Calculated properties

* calcium subnitride (Ca2N) (space group R-3m), (11-20) facet, 8.9 Å thick film: DFT-LDA (remark: doubtful: it includes the strain energy of another functional's geometry) surface energy per unit area 0.95 J/m²
* Cs2PtCl3F3 (space group Fmm2), neutral Cl-on-Pt antisite, 36-atom cell: PBE0 total spin moment per cell 1 Bohr magnetons
* yttrium orthoniobate (YNbO4) (space group P2/c), (001) facet, 13.1 Å thick film: PBE0@PBE ionization potential (IP) 8.81 eV
* Sn2Si3C4Ge (space group Cm), neutral Ge-on-Si antisite (next to 2 C), 30-atom cell, from the pure elements: optB88-vdW (remark: doubtful: it includes the strain energy of another functional's geometry) energy of formation 0.86 eV